Density: calculated and measured

### Zr3Al (Pm-3m)
| source | value | notes |
|---|---|---|
| GGA-PBEsol | 6.153 g/cm³ | calculated |
| GGA-PBE | 5.938 g/cm³ | calculated |
| r²SCAN | 5.95 g/cm³ | calculated |
| r²SCAN+rVV10 | 6.01 g/cm³ | calculated |
| expt. | 5.971 g/cm³ | X-ray density |

### hcp Cd (P63/mmc)
| source | value | notes |
|---|---|---|
| PBE+D3(BJ) | 8.835 g/cm³ | calculated |
| r²SCAN | 8.44 g/cm³ | calculated |
| GGA-PBEsol | 8.892 g/cm³ | calculated |
| GGA-PBE | 8.18 g/cm³ | calculated |
| r²SCAN+rVV10 | 8.72 g/cm³ | calculated |
| expt. | 8.65 g/cm³ | distorted hexagonal |
| expt. | 8.64 g/cm³ | hcp, 293 K |
| expt. | 8.6 g/cm³ | hcp, 298 K |
| expt. | 8.69 g/cm³ | hcp, 293 K |

### Cs2Zn3S4 (Ibam)
| source | value | notes |
|---|---|---|
| GGA-PBE | 4.09 g/cm³ | calculated |
| GGA-PBEsol | 4.4 g/cm³ | calculated |
| r²SCAN+rVV10 | 4.34 g/cm³ | calculated |
| HSE06 | 4.15 g/cm³ | calculated |
| r²SCAN | 4.23 g/cm³ | calculated |
| expt. | 4.22 g/cm³ | Cs2Mn3S4 type, directly measured density |

### MnPtF6 (R-3)
| source | value | notes |
|---|---|---|
| HSE06 | 5.29 g/cm³ | calculated |
| r²SCAN+rVV10 | 5.98 g/cm³ | calculated |
| r²SCAN+U | 5.71 g/cm³ | calculated |
| r²SCAN | 5.7 g/cm³ | calculated |
| GGA-PBE | 5.16 g/cm³ | calculated |
| expt. | 5.64 g/cm³ | LiSbF6 type, powder |

### Hf2Si (I4/mcm)
| source | value | notes |
|---|---|---|
| optB86b-vdW | 11.57 g/cm³ | calculated |
| r²SCAN | 11.5 g/cm³ | calculated |
| LDA | 12.01 g/cm³ | calculated |
| GGA-PBEsol | 11.73 g/cm³ | calculated |
| r²SCAN+rVV10 | 11.6 g/cm³ | calculated |
| expt. | 11.7 g/cm³ | C16, X-ray density |

### Na2BaSnS4 (I-42d)
| source | value | notes |
|---|---|---|
| r²SCAN | 3.48 g/cm³ | calculated |
| r²SCAN+rVV10 | 3.54 g/cm³ | calculated |
| expt. | 3.498 g/cm³ | tetragonal, single crystal, calculated from X-ray cell |

### monoclinic KNH2
| source | value | notes |
|---|---|---|
| GGA-PBE | 1.63 g/cm³ | calculated |
| expt. | 1.64 g/cm³ | 298 K |

### Mn5(SO4)(OH)8 (P-1)
| source | value | notes |
|---|---|---|
| r²SCAN+U | 3.24 g/cm³ | calculated |
| expt. | 3.199 g/cm³ | triclinic, X-ray density from cell, X-ray diffraction |

### apatite Ca5(PO4)3F
| source | value | notes |
|---|---|---|
| r²SCAN | 3.21 g/cm³ | calculated |
| expt. | 3.2007 g/cm³ | fluorapatite, hexagonal, X-ray |
| expt. | 3.2 g/cm³ | apatite |
| expt. | 3.18 g/cm³ | fluorapatite |
| expt. | 3.15 g/cm³ | apatite |

### defect chalcopyrite ZnGa2Se4 (I-4)
| source | value | notes |
|---|---|---|
| r²SCAN+D3 | 5.21 g/cm³ | calculated |
| r²SCAN | 5.1 g/cm³ | calculated |
| rev-vdW-DF2 | 5.1 g/cm³ | calculated |
| r²SCAN+rVV10 | 5.21 g/cm³ | calculated |
| GGA-PBE | 4.93 g/cm³ | calculated |
| expt. | 5.21 g/cm³ | defect chalcopyrite, structure assignment uncertain |
| expt. | 5.1 g/cm³ | - |

### KNdO2 (R-3m)
| source | value | notes |
|---|---|---|
| r²SCANh | 5.06 g/cm³ | calculated |
| HSE06 | 5.03 g/cm³ | calculated |
| GGA-PBE | 5.018 g/cm³ | calculated |
| r²SCAN | 5.04 g/cm³ | calculated |
| GGA-PBEsol | 5.292 g/cm³ | calculated |
| expt. | 5.16 g/cm³ | α-NaFeO2 type, X-ray density |
| expt. | 5.15 g/cm³ | α-NaFeO2 type, powder, directly measured, not X-ray density |

### ThTe3 (P21/m)
| source | value | notes |
|---|---|---|
| rev-vdW-DF2 | 7.26 g/cm³ | calculated |
| r²SCAN+D3(BJ) | 7.125 g/cm³ | calculated |
| r²SCAN+D4 | 7.06 g/cm³ | calculated |
| r²SCAN+rVV10 | 7.15 g/cm³ | calculated |
| vdW-DF-cx | 7.45 g/cm³ | calculated |
| expt. | 7.4 g/cm³ | monoclinic, pycnometric |
| expt. | 7.44 g/cm³ | monoclinic, X-ray |